Computed values

- In_Si close to the interface of the a-SiO2/a-InGaZnO4 heterostructure, model no. 2, d = 0.3 Å from interface 1 into a-SiO2, local coordination 4 × O: DFT (r2SCAN) (remark: one site in one model; shallow levels aren't counted) stable charge across the gap of amorphous InGaZnO4 -1 e